According to PET-OMat-S (machine-learned potential), Nb₆Pd₃Au (space group Amm2, no. 38) has a shear modulus (Hill average) of 49.55 GPa, a Young's modulus (Hill average) of 135.6 GPa, a Poisson's ratio (Hill average) of 0.368, a longitudinal speed of sound in a polycrystal of 4.802 km/s, a transverse speed of sound in a polycrystal of 2.196 km/s and an elastic Debye temperature of 284.6 K.
At the PET-MAD-S 1.6 (machine-learned potential) level, SnPd2Cu (space group P4/mmm) shows a shear modulus (Hill average) of 43.48 GPa, a Young's modulus (Hill average) of 116.7 GPa, an elastic constant C11 of 169.3 GPa, an elastic constant C12 of 98.51 GPa, an elastic constant C13 of 105.0 GPa and an elastic constant C33 of 154.7 GPa.
According to PET-OMat-S (machine-learned potential), V₂WRe₂ (space group R3̄m, no. 166) has a shear modulus (Hill average) of 127.9 GPa, a Young's modulus (Hill average) of 332.7 GPa, an elastic constant C11 of 440.4 GPa, an elastic constant C12 of 190.3 GPa, an elastic constant C13 of 197.3 GPa and an elastic constant C33 of 445.8 GPa.
According to N12, In₃GaAs₂Sb₂ (space group Pmm2, no. 25) has a shear modulus (Hill average) of 26.26 GPa, a Young's modulus (Hill average) of 66.71 GPa, a Poisson's ratio (Hill average) of 0.270, a Vickers hardness (empirical estimate) of 3.965 GPa, a longitudinal speed of sound in a polycrystal of 3.854 km/s and a transverse speed of sound in a polycrystal of 2.163 km/s.
At the PBEsol level, PbSnTe2 (space group P4/mmm) shows a shear modulus (Hill average) of 28.67 GPa, a Young's modulus (Hill average) of 71.21 GPa, an elastic constant C11 of 82.88 GPa, an elastic constant C12 of 51.58 GPa, an elastic constant C13 of 3.31 GPa and an elastic constant C33 of 132.1 GPa.
At the MACE-MPA-0 (machine-learned potential) level, AgZrPO₅ (space group C2/c, no. 15) shows a shear modulus (Hill average) of 28.87 GPa, a Young's modulus (Hill average) of 78.76 GPa, a Poisson's ratio (Hill average) of 0.364, a longitudinal speed of sound in a polycrystal of 5.418 km/s, a transverse speed of sound in a polycrystal of 2.505 km/s and an elastic Debye temperature of 348.7 K.
At the r2SCAN+D3(BJ) level, ordered HfBr₂.₅Cl₀.₅ (space group Amm2, no. 38) shows a shear modulus (Hill average) of 9.16 GPa, a Young's modulus (Hill average) of 22.66 GPa and a Poisson's ratio (Hill average) of 0.237.
According to r2SCAN, V2Mn3CoSn2 (space group R3m) has a shear modulus (Hill average) of 112.1 GPa, a Young's modulus (Hill average) of 286.8 GPa, an elastic constant C11 of 368.1 GPa, an elastic constant C12 of 142.8 GPa, an elastic constant C13 of 138.8 GPa and an elastic constant C33 of 372.5 GPa.